[LDA] ZrO2 in the polar orthorhombic Pca2_1 structure with Y replacing 6.25% and Gd replacing 6.25% of the cations, charge-balanced by vacancies on 3.12% of the O sites, zero external stress, one Zr28Y2Gd2O62 SQS supercell, one domain, index 1 for the long axis and 3 for the polar axis, pointing along P relative to fluorite (remark: not checked against measurements; a more distorted form of the stress-free polar phase is lower): elastic stiffness C11 = 309 GPa, elastic stiffness C22 = 376 GPa, elastic stiffness C33 = 388 GPa, elastic stiffness C23 = 144 GPa, elastic stiffness C13 = 130 GPa, elastic stiffness C12 = 154 GPa
[LDA] yttrium-doped wurtzite AlN (25% of cation sites) with dopants only in alternate basal planes, monodomain state, Al36Y12N48 cell at its equilibrium lattice parameters (remark: not checked against measurements): elastic stiffness C11 = 278 GPa, elastic stiffness C12 = 127 GPa, elastic stiffness C13 = 121 GPa, elastic stiffness C33 = 266 GPa, elastic stiffness C44 = 64 GPa